Compound	Symmetry	System	Theory	Remark	Magnetic moment per atom [Bohr magnetons per atom]
Cs2RbCoO6	Fm-3m	-	TASK	-	0.60
Rh3Co	Pm-3m	-	r2SCAN	-	0.95
Co4Si	I4/m	spins parallel	PBEsol	doubtful	0.81
SrRuFeO6	P-31c	-4.5% biaxial strain in the (0001) plane	r2SCAN	-	0.67
Fe3Co3Pd4	P3m1	-	r2SCAN+rVV10	-	1.58
ordered Fe5Sn0.5Si0.5	C2/m	-	r2SCAN	-	2.13
Cs3RbRhO4	Cm	-	LDA	-	0.33
HgNi2O4	Fd-3m	-	r2SCAN	-	0.29
RhCo7	Fm-3m	+4.5% biaxial strain in the (001) plane	r2SCAN	-	1.77
LiCrO2 (lithium chromium oxide)	C2/m	-	r2SCAN	-	0.00
Cr2TaNbC4	R3m	R3m order with 30% unlike pairs	GAM	-	0.52
Fe13Ge3	Pm-3m	+0.75% uniaxial strain along [110]	HSE06	-	2.29
UNiSb2	P4/nmm	-	PBEsol	not the ground state	0.41
cubic Laves phase UIr2	-	-	r2SCAN	-	0.70
Ag2MoBr6	R-3	-	rev-vdW-DF2	-	0.22
Mn2HfTeO8	Cmmm	-	HSE12s	-	0.58
NpAsTe	P4/nmm	-	r2SCAN+SOC	-	1.14
Sr2HfMoO6	Fm-3m	on the lattice of Ba2HfMoO6	AM05	doubtful: the cells may be in different spin or electronic states, so their differences needn't come from the stated change	0.14
RhMnNi2Se8	C2/m	at 1 GPa	HSE06	not the ground state	0.24
SrRuCoO6	P-31m	-	HSE06	-	0.18
Fe6InGaB	P-6	spins ferromagnetic	r2SCAN+rVV10	-	1.69
UAgSn	P63/mmc	-	LDA	-	0.82
MoGaOF2	P4/mmm	-	MS0	doubtful	0.22
Co4Al3Si	P4/mmm	at 5 GPa	PBEsol	-	0.13